Computed values

crystal & system & functional & remark & smallest bond length d(W–C) [Å] & longest W-C bond distance [Å] & length of the W-Ga bond to the substrate [Å] & height h above the top non-H atom of the adsorbate-free slab [Å] \\
\hline
clean GaN(10-10) & W atom (in C6O5W; bonded to 6 C, and to Ga of the surface) of reacted W(CO)6 (split into C6O5W (on Ga and N) and O (on Ga)), adsorbed at an areal density of 1.01/nm² & r2SCAN+rVV10 & other products may be lower & 1.95 & 2.24 & 2.90 & 2.8 \\